Simulation summary

According to GGA-PBE, the (11$\bar{2}$0) facet of InAlNSb in P3m1 (film 3.9 angstroms in thickness) has an electron affinity of 3.3 eV.
At the GGA-PBE level, the (100) facet of YScInN$_{3}$ in Imm2 (film 10.0 angstroms in thickness) shows a surface energy of 2.0 J/m².
According to SCAN, Hf$_{2}$Zr$_{4}$CN$_{5}$ in C2/m (remark: doubtful: it includes the strain energy of another functional's geometry) has an energy of mixing from Hf6CN5 and Zr6CN5 in the C2/m structure of -4.829 meV/atom.
According to r²SCAN, the (001) facet of YP in Fm$\bar{3}$m (film 22.4 angstroms in thickness) has a density of states within about 0.2 eV of the Fermi level of 0.061 states/eV per atom.
According to AM05, TiTa$_{2}$NbO$_{8}$ in C2/m has a formation energy of -2.8 eV per atom.
At the AM05 level, YLuO3 in C2/m shows a mean electron effective mass of 0.47 electron masses.
According to PET-MAD-S 1.6 (machine-learned potential), a neutral Cu interstitial in Cu (relative to the pure elements, supercell of 27 atoms) has a formation energy of 4.6 eV.
At the PET-OMat-S+D3(BJ) (machine-learned potential) level, a sheet of BiSbSeTe$_{2}$ in R3m (3-layer-thick film) shows a cleavage energy of 0.4 J/m².